Simulation summary

| Crystal | Space group | Case | Theory | Remark | E_vac − E_CBM [eV] |
|---|---|---|---|---|---|
| Bi5SbSe3Te6 | Cm | sheet, 2 layers | HSE06+D3(BJ) | doubtful | 4.77 |
| MnFe2F8 | I-42m | (101) surface, 13.0 Å film | DFT (r2SCAN) | not the ground state | 7.26 |
| BSe | R-3m | sheet, 4-layer stack | r²SCAN+D3(BJ) | - | 2.86 |
| MgZn2O3(10-10) surface | P-3m1 | 10.4 Å slab | hybrid DFT (HSE06) | - | 4.64 |